Simulation summary

Formula, Case, Functional, Remark, Result
polar orthorhombic (Pca21) ZrO2 with Sr on 3.12% of the cation sites and compensating vacancies on 1.56% of the O sites, "(001) film at -1% biaxial strain, one quasi-random Zr31SrO63 cell, single domain, axis 1 the long one and 3 along the polarization as counted from fluorite", DFT-r2SCAN, not checked against measurements, "d33,f (clamped film, out-of-plane) -2.90 pm/V"
Ge-alloyed polar Pca2₁ ZrO2 with Ge on 6.25% of cation sites, "(111) film at +2% biaxial strain, one quasi-random Zr30Ge2O64 cell, single domain, axis 1 the long one and 3 along the polarization as counted from fluorite", DFT-PBEsol, not checked against measurements, "d33,f (clamped film, out-of-plane) 2.22 pm/V"
polar orthorhombic (Pca21) ZrO2 with In on 6.25% of the cation sites and compensating vacancies on 1.56% of the O sites, "(001) film at -2% biaxial strain, one quasi-random Zr30In2O63 cell, single domain, axis 1 the long one and 3 along the polarization as counted from fluorite", r2SCAN+rVV10, not checked against measurements; functionals disagree widely, "d33,f (clamped film, out-of-plane) -1.77 pm/V"
"AlN (wurtzite), Zn content 16.7% and Zr content 16.7% of cation sites", "(0001) film at -2% biaxial strain, one quasi-random Al32Zn8Zr8N48 cell, single domain", r2SCAN+rVV10, this method missed its lab check, "d33,f (clamped film, out-of-plane) 5.04 pm/V"
"polar orthorhombic (Pca21) ZrO2 with La on 6.25% of the cation sites, Ge on 3.12% of the cation sites and compensating vacancies on 1.56% of the O sites", "stress-free, one quasi-random Zr29La2GeO63 cell, single domain, axis 1 the long one and 3 along the polarization as counted from fluorite", DFT-HSE06, not checked against measurements; the polar phase is strongly distorted, "clamped-film piezoelectric coefficient d33,f along c -3.31 pm/V"
polar orthorhombic (Pca21) ZrO2 with Al on 6.25% of the cation sites and compensating vacancies on 1.56% of the O sites, "(001) film at -1% biaxial strain, one quasi-random Zr30Al2O63 cell, single domain, axis 1 the long one and 3 along the polarization as counted from fluorite", DFT (LDA), not checked against measurements, "d33,f (clamped film, out-of-plane) -2.65 pm/V"
In-doped wurtzite GaN with In on 8.33% of cation sites, "(0001) film at -3% biaxial strain, one quasi-random Ga44In4N48 cell, single domain", r2SCAN+rVV10, this method missed its lab check, "d33,f (clamped film, out-of-plane) 1.17 pm/V"
polar orthorhombic (Pca21) ZrO2 with Y on 12.5% of the cation sites and compensating vacancies on 3.12% of the O sites, "(111) film at +2% biaxial strain, one quasi-random Zr28Y4O62 cell, single domain, axis 1 the long one and 3 along the polarization as counted from fluorite", r2SCAN+rVV10, not checked against measurements; the polar phase is strongly distorted; a more distorted form of the stress-free polar phase is lower; functionals disagree widely, "d33,f (clamped film, out-of-plane) 12.78 pm/V"